## Mg2Hg4Se3S3 (P1)
optB86b-vdW results
remark: doubtful: it includes the strain energy of another functional's geometry
formation energy referenced to the Imm2 phases of MgHg2S3 and MgHg2Se3: -4.514 meV atom⁻¹

## Mg2Hg4Se5S (Cm)
SOGGA results
formation energy referenced to the Imm2 phases of MgHg2S3 and MgHg2Se3: -3.509 meV atom⁻¹